DFT (PBEsol) run on La2Ru2Ga (C2/c) finished: bulk elastic modulus = 99 GPa
DFT (PBEsol) run on Nb6Co2BiSb (Pm, #6) finished: bulk elastic modulus = 156 GPa
MACE-MPA-0 (machine-learned potential) run on Mg2Mo4NiRh5 (I4/mmm, #139) finished: bulk elastic modulus = 160 GPa
DFT (PBEsol) run on Mg2Zn3O5 (C2, #5) finished: bulk elastic modulus = 134 GPa
DFT (PBEsol) run on LaAu2ZnAl (F222, #22) finished: bulk elastic modulus = 101 GPa
PET-OMAD-S (machine-learned potential) run on YGa5Al (P4/mmm, #123) finished: bulk elastic modulus = 64 GPa
SevenNet-0 (machine-learned potential) run on vanadium monoboride (Pnma, #62) finished: bulk elastic modulus = 275 GPa
MACE-MPA-0+D3(BJ) (machine-learned potential) run on H6Cd2SeSBr6 (P1) finished: bulk elastic modulus = 13 GPa
DFT (PBEsol) run on Nb4Se3S3 (Pm) finished: bulk elastic modulus = 92 GPa
DFT (PBEsol) run on Mn5FeCo4 (P4/mmm, #123) finished: bulk elastic modulus = 228 GPa
PET-MAD-S 1.6 (machine-learned potential) run on Cd2SePo (I-42d) finished: bulk elastic modulus = 41 GPa
DFT (r2SCAN) run on In3Bi3Te2Se4 (P1, #1) finished: bulk elastic modulus = 21 GPa